According to r2SCAN, AgCu₂Sn (space group I4̄m2, no. 119) has a (ρλ)_ab of 10.36 10⁻¹⁶ Ω m² and a c-axis resistivity scaling figure of merit (ρ0λ) of 11.26 10⁻¹⁶ Ω m².